We ran r2SCAN on Ba on Hf's site next to Nb on Hf's site in monoclinic HfO2 in P21/c (in its lowest form at each charge) (remark: the supercell may bias an open shell's anisotropy; not checked against measurements) and found that its lowest principal value of the elastic dipole (positive if it expands the crystal) (charge -2, Fermi level at the valence band top) is 14.0 eV, its middle principal value of the elastic dipole (positive if it expands the crystal) (charge -2, Fermi level at the valence band top) is 24.3 eV and its highest principal value of the elastic dipole (positive if it expands the crystal) (charge -2, Fermi level at the valence band top) is 34.8 eV.
When the surface reaction CH₃CHO* → CH₃CO* + H* over η2-CuAl(001) (Al/Cu termination, b < c < a setting) is calculated with harmonic transition-state theory on rev-vdW-DF2 (remark: this method missed its lab check on barriers), the log10 of the forward rate constant in s⁻¹ (200 °C) is 7.1, the log10 of the forward rate constant in s⁻¹ (300 °C) is 8.1, the log10 of the forward rate constant in s⁻¹ (400 °C) is 8.8, the log10 of the backward rate constant in s⁻¹ (300 °C, per site at unit coverages) is 10.5 and the log10 of the reaction probability per collision from the gas (300 °C) is 0.0.
When the dissociative attachment process e + WOCl₄(OH₂) → Cl + WOCl₃(OH₂)⁻ in the gas phase is calculated with CCSD(T)//ωB97X-D3(BJ) (remark: not checked against measurements; some of this molecule's thresholds have a large triples correction; a ground state's spin is unsure), the thermochemical threshold energy at 0 K is 0.68 eV.
We ran r2SCAN on the La_{Hf}-Hᵢ complex in zircon-type hafnium silicate (charge 0, atom: O with 1 H at 1.00 Å, 1 Si at 1.70 Å, 1 Hf at 2.35 Å and 1 La at 2.58 Å, 1.0 Å from the defect) and found that its Bader charge of O (ground state) is -1.49 e and its change in the Bader charge of O (from the perfect crystal) is -0.01 e.
When the reaction AlH3(N(CH3)3)* → AlH3* + N(CH3)3* on Al/Sc-terminated Al3Sc(111) precovered with 5.2 I per nm² (1.16 nm² cell) is calculated with rev-vdW-DF2 (remark: this method missed its lab check on clean surfaces' barriers; no saddle was found on the path), the energy of the proposed path's top relative to the gas-phase reactant is 0.00 eV and the energy of the proposed path's top less that on the clean surface, both relative to the gas is 0.84 eV.
We ran r2SCAN on a Zn atom (bonded to 4 O; 2.76 Å from the defect) at an O vacancy holding one H (charge +1; as H on metal; the missing O was bonded to 1 In and 2 Ga; nearest metals Ga at 1.8 Å, In at 2.3 Å, Zn at 2.8 Å, Zn at 2.8 Å and Zn at 3.1 Å) in amorphous In-Ga-Zn-O (In:Ga:Zn = 1:2:1) (remark: such values missed their lab check; a learned potential made the glass) and found that its quadrupole coupling C_Q of ⁶⁷Zn is -15.9 MHz and its field-gradient asymmetry η is 0.55.
We ran r2SCAN+rVV10 on rescaled r2SCAN geometries on sulfur trapped by the aluminum vacancy in rhodium aluminide (RhAl) in Pm3̄m (remark: not checked against measurements; the small cell strains the interstitial, raising its energy) and found that its log10 of the vacancies per host atom needed to trap half of the S (100 °C) is -50.3, its log10 of the vacancies per host atom needed to trap half of the S (400 °C) is -28.2 and its log10 of the vacancies per host atom needed to trap half of the S (800 °C) is -18.0.
We ran transition-state theory on RPBE//r2SCAN+rVV10 on the etch step (*Ge)(*GeH)2Ge• + CCl4(g) → (*Ge)(*GeH)2GeCl + CCl3(g) (the dangling bond taking Cl from CCl4) on H-covered Ge(110) with one adatom bound to each topmost Ge (1.36 nm² cell) (remark: r2SCAN+rVV10 missed its lab check on barriers; semilocal DFT tends to lower or remove radicals' barriers) and found that its log10 of the rate of crossing the barrier in s⁻¹ (from the gas at 1 Torr, per free site, 25 °C) is -3.0, its log10 of the rate of crossing the barrier in s⁻¹ (from the gas at 1 Torr, per free site, 250 °C) is -0.9 and its log10 of the rate of crossing the barrier in s⁻¹ (from the gas at 1 Torr, per free site, 600 °C) is 0.5.